Calculated properties

H3O⁺-assisted cleavage of the Si–O bond by HF in water for the Si(OH)F2-OSiH3 cluster model of SiO2, 3 extra explicit H2O, [preassociated etchant] = 1 M, associative mechanism
functional: ωB97M-V/SMD//B3LYP-D4
remark: this method missed its lab check
Gibbs free energy of activation ΔG‡ at 25 °C for the greatest climb from the reactants or any previously reached minimum: 45.9 kJ mol⁻¹
log₁₀(k_TST/s⁻¹) per bond (25 °C, [preassociated etchant] = 1 M): 4.8

the aqueous cleavage of the Si-O bond of SiF2-O in the ring SiF2O(SiH2O) (a cluster model of strained SiO2) by water, 3 further explicit waters, in pure water, associative path
functional: LC-ωPBE-D3(BJ)/SMD//B3LYP-D4
remark: this method missed its lab check; rough, as its top isn't a saddle
Gibbs free energy of activation ΔG‡ at 25 °C for the greatest climb from the reactants or any previously reached minimum: 25.9 kJ mol⁻¹
log10 k (Eyring, per bond, k in s⁻¹, 25 °C, pure water): 8.3

H3PO4-induced splitting of Sc(OH)2(H2O)-OSc(OH)2(H2O) (Sc2O3 model cluster) at its Sc–O bond under aqueous conditions, 3 additional explicit water molecules, 1 M etchant, pathway in which the metal first binds the incoming group
functional: PBE0-D3(BJ)/SMD//B3LYP-D4
remark: this method missed its lab check; the metal has fewer neighbors than in many solids, so may react far more easily than its film; the metal may hold too few waters; ωB97M-V's barriers on metals are below measured ones; forms with a further bridge, which can be much lower, were left out
Gibbs free energy of activation ΔG‡ at 25 °C for the greatest climb from the reactants or any previously reached minimum: 47.6 kJ mol⁻¹
log10 k (Eyring, per bond, k in s⁻¹, 25 °C, 1 M etchant): 4.4

aqueous cleavage of the Si-C bond of Si(OH)3-CH=CH2 (a cluster model of a low-k film, as made or after a plasma) by F⁻, with 3 extra explicit water molecules and 1 M etchant, via an associative route
functional: DLPNO-CCSD(T)/CBS//B3LYP-D4 plus ωB97M-V/SMD solvation
remark: this method missed its lab check
Gibbs free energy of activation ΔG‡ at 25 °C for the greatest climb from the reactants or any previously reached minimum: 145.4 kJ mol⁻¹
log10 k (Eyring, per bond, k in s⁻¹, 25 °C, 1 M etchant): -12.7

rupture of the Si–N bond of SiH3–NHSiH3 (a model compound for polysilazane or hydrogen-rich nitride) by the combined action of HF and H3O⁺ in aqueous media, 3 extra explicit H2O, [preassociated etchant] = 1 M, associative mechanism
functional: DLPNO-CCSD(T)/CBS//B3LYP-D4 plus ωB97M-V/SMD solvation
remark: this method missed its lab check; ωB97M-V's Si-N barriers are far below those from measured etch rates
Gibbs free energy of activation ΔG‡ at 25 °C for the greatest climb from the reactants or any previously reached minimum: 26.5 kJ mol⁻¹
log₁₀(k_TST/s⁻¹) per bond (25 °C, [preassociated etchant] = 1 M): 8.2

HBr-induced splitting of In(OH)2(H2O)-NH2 (InN model cluster) at its In–N bond under aqueous conditions, pathway with the new ligand coordinating to the metal first, 3 additional explicit waters, preformed etchant complex at 1 mol/L
functional: LC-ωPBE-D3(BJ)/SMD//B3LYP-D4
remark: this method missed its lab check; the metal has fewer neighbors than in many solids, so may react far more easily than its film; the metal may hold too few waters; ωB97M-V's barriers on metals are below measured ones
Gibbs free energy of activation ΔG‡ at 25 °C for the greatest climb from the reactants or any previously reached minimum: 43.8 kJ mol⁻¹
log₁₀(k_TST/s⁻¹) per bond (25 °C, [preassociated etchant] = 1 M): 5.1

aqueous cleavage of the P-O bond of [PH(O)2-OCH2CH3]⁻ by OH⁻, with 3 extra explicit water molecules and 1 M etchant, via an associative route
functional: r²SCAN-D4/SMD//B3LYP-D4
remark: this method missed its lab check; continuum solvation is poor at so high a charge
Gibbs free energy of activation ΔG‡ at 25 °C for the greatest climb from the reactants or any previously reached minimum: 113.6 kJ mol⁻¹
log10 k (Eyring, per bond, k in s⁻¹, 25 °C, 1 M etchant): -7.1

Al–O bond cleavage in Al(OH)F(H2O)-OAl(OH)2(H2O) (a cluster model of Al2O3) by F⁻ in aqueous solution, 3 additional explicit water molecules, 1 M etchant, pathway in which the metal first binds the incoming group
functional: ωB97M-V/C-PCM//B3LYP-D4
remark: this method missed its lab check; the metal has fewer neighbors than in many solids, so may react far more easily than its film; the metal may hold too few waters; ωB97M-V's barriers on metals are below measured ones; forms with a further bridge, which can be much lower, were left out
Gibbs free energy of activation ΔG‡ at 25 °C for the greatest climb from the reactants or any previously reached minimum: 22.9 kJ mol⁻¹
log10 k (Eyring, per bond, k in s⁻¹, 25 °C, 1 M etchant): 8.8

aqueous cleavage of the Si-O bond of Si(OH)-O at a corner of the cage Si4O6, whose other corners bear H (a cluster model of SiO2) by OH⁻, with 3 extra explicit water molecules and 1 M etchant, via an associative route
functional: ωB97M-V/C-PCM//B3LYP-D4
remark: this method missed its lab check
Gibbs free energy of activation ΔG‡ at 25 °C for the greatest climb from the reactants or any previously reached minimum: 62.4 kJ mol⁻¹
log10 k (Eyring, per bond, k in s⁻¹, 25 °C, 1 M etchant): 1.9

Ge–Ge bond oxidation by H2O2 in water (Ge(GeH3)(SiH3)(OH)-GeH3 cluster model of SiGe), 3 more waters included explicitly, 1 mol dm⁻³ etchant, oxidation proceeds stepwise
functional: ωB97M-V/C-PCM//B3LYP-D4
remark: this method missed its lab check; ωB97M-V's barriers for Ge and SiGe are far above those from measured etch rates
Gibbs free energy of activation ΔG‡ at 25 °C for the greatest climb from the reactants or any previously reached minimum: 155.3 kJ mol⁻¹
log10 k (Eyring, per bond, k in s⁻¹, 25 °C, 1 M etchant): -14.4

the aqueous cleavage of the Ge-Si bond of GeH(GeH3)(SiH3)-SiH3 (a cluster model of SiGe) by HF2⁻, 3 further explicit waters, etchant at 1 mol/L, direct path with no adduct
functional: ωB97M-V/C-PCM//B3LYP-D4
remark: this method missed its lab check; ωB97M-V's barriers for Ge and SiGe are far above those from measured etch rates
Gibbs free energy of activation ΔG‡ at 25 °C for the greatest climb from the reactants or any previously reached minimum: 177.9 kJ mol⁻¹
log10 k (Eyring, per bond, k in s⁻¹, 25 °C, 1 M etchant): -18.4

the aqueous cleavage of the Si-Si bond of Si(OH)3-SiH3 (a cluster model of silicon) by HF2⁻, 4 further explicit waters, etchant at 1 mol/L, an alternative to the lowest path found, associative path
functional: LC-ωPBE-D3(BJ)/SMD//B3LYP-D4
remark: this method missed its lab check
Gibbs free energy of activation ΔG‡ at 25 °C for the greatest climb from the reactants or any previously reached minimum: 73.1 kJ mol⁻¹

the aqueous cleavage of the Ge-Ge bond of Ge(GeH3)3-GeH3 (a cluster model of germanium) by HF, 3 further explicit waters, etchant at 1 mol/L, direct path with no adduct
functional: r²SCAN-D4/SMD//B3LYP-D4
remark: this method missed its lab check; ωB97M-V's barriers for Ge and SiGe are far above those from measured etch rates
Gibbs free energy of activation ΔG‡ at 25 °C for the greatest climb from the reactants or any previously reached minimum: 171.6 kJ mol⁻¹
log10 k (Eyring, per bond, k in s⁻¹, 25 °C, 1 M etchant): -17.3

aqueous Si–N bond cleavage by HF2⁻ at a SiF-NH corner site of the Si4(NH)6 cage model of silicon nitride (other corners H-terminated), 3 additional explicit water molecules, 1 M etchant, associative pathway, not the lowest path found
functional: PBE0-D3(BJ)/SMD//B3LYP-D4
remark: this method missed its lab check; ωB97M-V's Si-N barriers are far below those from measured etch rates
Gibbs free energy of activation ΔG‡ at 25 °C for the greatest climb from the reactants or any previously reached minimum: 61.7 kJ mol⁻¹

Si–N bond cleavage in the silicon nitride cluster model SiF3-N(SiH3)2 by HF with acetic acid in aqueous solution, 3 extra explicit H2O, [preassociated etchant] = 1 M, associative mechanism
functional: ωB97M-V/SMD//B3LYP-D4
remark: this method missed its lab check; ωB97M-V's Si-N barriers are far below those from measured etch rates
largest free energy barrier at 25 °C measured from the reactants or any preceding on- or off-pathway minimum: 32.7 kJ mol⁻¹
log₁₀(k_TST/s⁻¹) per bond (25 °C, [preassociated etchant] = 1 M): 7.1

ethylenediamine-assisted hydrolysis of the Si–N bond in the silicon nitride cluster model Si(NHSiH3)2(OH)-NHSiH3 in aqueous solution, with 3 extra explicit water molecules and 1 M etchant, via an associative route
functional: ωB97M-V/C-PCM//B3LYP-D4
remark: this method missed its lab check; ωB97M-V's Si-N barriers are far below those from measured etch rates
Gibbs free energy of activation ΔG‡ at 25 °C for the greatest climb from the reactants or any previously reached minimum: 67.8 kJ mol⁻¹
log10 k (Eyring, per bond, k in s⁻¹, 25 °C, 1 M etchant): 0.9